Calculated properties

Compound	Case	Method	Remark	Result
gaseous RhOBr	name: bromooxorhodium	ωB97M-V//ωB97X-D3(BJ)	not checked against measurements; a ground state's spin is unsure	adiabatic ionization energy 9.81 eV
gaseous ZnMe(CF3)	name: methyl(trifluoromethyl)zinc	ωB97M-V//ωB97X-D3(BJ)	not checked against measurements	adiabatic ionization energy 9.77 eV; adiabatic electron affinity 0.15 eV; anion vertical detachment energy 1.13 eV
gaseous Si(SiH3)Cl2	name: dichloro(silyl)silicon	B2GP-PLYP-D3(BJ)//ωB97X-D3(BJ)	-	adiabatic ionization energy 7.22 eV
gaseous N2F2	name: difluorodiazene	r2SCAN-D4//ωB97X-D3(BJ)	-	adiabatic ionization energy 12.31 eV
gaseous Rh(iPr-amd)	name: (N,N'-diisopropylacetamidinato)rhodium	B2GP-PLYP-D3(BJ)//ωB97X-D3(BJ)	not checked against measurements; a ground state's spin is unsure	adiabatic ionization energy 6.09 eV; adiabatic electron affinity 0.38 eV; anion vertical detachment energy 0.56 eV
gaseous VBr	name: vanadium monobromide	CCSD(T)//ωB97X-D3(BJ)	not checked against measurements	adiabatic ionization energy 7.35 eV; vertical electron affinity 1.27 eV
gaseous As(NHMe)2	name: bis(methylamido)arsenic	ωB97M-V//ωB97X-D3(BJ)	not checked against measurements	adiabatic ionization energy 5.87 eV
gaseous AlEtCl	name: chloro(ethyl)aluminium	CCSD(T)//ωB97X-D3(BJ)	-	adiabatic ionization energy 6.86 eV
gaseous Fe(CO)4	name: tetracarbonyliron	CCSD(T)//ωB97X-D3(BJ)	a ground state's spin is unsure	adiabatic ionization energy 7.44 eV
gaseous WBr3	name: tungsten tribromide	CCSD(T)//ωB97X-D3(BJ)	not checked against measurements; a ground state's spin is unsure	adiabatic ionization energy 7.98 eV
gaseous NH2Cl	name: chloroamine	B2GP-PLYP-D3(BJ)//ωB97X-D3(BJ)	not checked against measurements	adiabatic ionization energy 9.52 eV; adiabatic electron affinity (the anion is in loosely held pieces) 1.51 eV; anion vertical detachment energy (the anion is in loosely held pieces) 4.01 eV
gaseous MoCl5	name: molybdenum pentachloride	CCSD(T)//ωB97X-D3(BJ)	not checked against measurements	adiabatic ionization energy 9.16 eV; vertical electron affinity 3.80 eV; adiabatic electron affinity 4.20 eV; anion vertical detachment energy 4.30 eV
gaseous AlMeEt	name: ethyl(methyl)aluminium	CCSD(T)//ωB97X-D3(BJ)	-	adiabatic ionization energy 6.12 eV
gaseous BH2Et	name: ethylborane	r2SCAN-D4//ωB97X-D3(BJ)	-	adiabatic ionization energy 9.85 eV
gaseous GeHBr3	name: tribromogermane	r2SCAN-D4//ωB97X-D3(BJ)	not checked against measurements	adiabatic ionization energy 10.02 eV; vertical electron affinity 0.65 eV; adiabatic electron affinity 1.88 eV; anion vertical detachment energy 3.18 eV
gaseous MoOClI	name: chloroiodooxomolybdenum	ωB97M-V//ωB97X-D3(BJ)	not checked against measurements	adiabatic ionization energy 9.08 eV; adiabatic electron affinity 2.35 eV
gaseous VH3	name: vanadium trihydride	ωB97M-V//ωB97X-D3(BJ)	not checked against measurements	adiabatic ionization energy (the cation is rearranged) 6.87 eV; vertical electron affinity 1.11 eV; adiabatic electron affinity 1.53 eV; anion vertical detachment energy 1.79 eV
gaseous GaCl2(NEt2)	name: dichloro(diethylamido)gallium	B2GP-PLYP-D3(BJ)//ωB97X-D3(BJ)	not checked against measurements	adiabatic ionization energy 8.13 eV; adiabatic electron affinity 1.10 eV; anion vertical detachment energy 2.22 eV
gaseous BHMe	name: hydrido(methyl)boron	CCSD(T)//ωB97X-D3(BJ)	-	adiabatic ionization energy 6.98 eV
gaseous Mn(MeCp)(CO)2	name: dicarbonyl(methylcyclopentadienyl)manganese	PBE0-D3(BJ)//ωB97X-D3(BJ)	a ground state's spin is unsure	adiabatic ionization energy 6.62 eV
gaseous CF3CF	-	ωB97M-V//ωB97X-D3(BJ)	not checked against measurements	adiabatic ionization energy 10.37 eV
gaseous InCl(StBu)	name: (tert-butanethiolato)chloroindium	ωB97M-V//ωB97X-D3(BJ)	not checked against measurements	adiabatic ionization energy 7.03 eV
gaseous SiCl2Br2	name: dibromodichlorosilane	r2SCAN-D4//ωB97X-D3(BJ)	-	adiabatic ionization energy 10.25 eV
gaseous TiCl3(NHtBu)	name: (tert-butylamido)trichlorotitanium	B2GP-PLYP-D3(BJ)//ωB97X-D3(BJ)	not checked against measurements; the ion is at best metastable	adiabatic ionization energy 8.93 eV
gaseous Zn(OSiH3)	name: (siloxo)zinc	B2GP-PLYP-D3(BJ)//ωB97X-D3(BJ)	not checked against measurements; the ion is at best metastable	adiabatic ionization energy 8.72 eV
gaseous 1,3,5-C6H3F3	name: 1,3,5-trifluorobenzene	r2SCAN-D4//ωB97X-D3(BJ)	-	adiabatic ionization energy 9.25 eV
gaseous IrCl2(OH)	name: dichloro(hydroxo)iridium	B2GP-PLYP-D3(BJ)//ωB97X-D3(BJ)	not checked against measurements; a ground state's spin is unsure	adiabatic ionization energy 9.00 eV; adiabatic electron affinity 2.84 eV
gaseous ZnEt(NHMe2)	name: (dimethylamine)(ethyl)zinc	ωB97M-V//ωB97X-D3(BJ)	not checked against measurements	adiabatic ionization energy 4.69 eV
gaseous GaMe2Br	name: bromodimethylgallium	ωB97M-V//ωB97X-D3(BJ)	not checked against measurements	adiabatic ionization energy 9.31 eV; adiabatic electron affinity 0.50 eV; anion vertical detachment energy 1.55 eV
gaseous PbOF	name: fluorooxolead	ωB97M-V//ωB97X-D3(BJ)	not checked against measurements; a ground state's spin is unsure	adiabatic ionization energy 9.78 eV
gaseous GeF3(NH3)	name: amminetrifluorogermanium	ωB97M-V//ωB97X-D3(BJ)	not checked against measurements	adiabatic ionization energy 6.99 eV
gaseous TaCl5(PH3)	name: pentachloro(phosphine)tantalum	PBE0-D3(BJ)//ωB97X-D3(BJ)	not checked against measurements; DFT may falsely share the charge between the ion's pieces	adiabatic ionization energy (the cation is in loosely held pieces) 9.26 eV